## D022-TiNi₃, (100) surface plane, film 5.3 angstroms in thickness
DFT-PBEsol results
DOS near EF (about ±0.2 eV): 1.089 states/eV per atom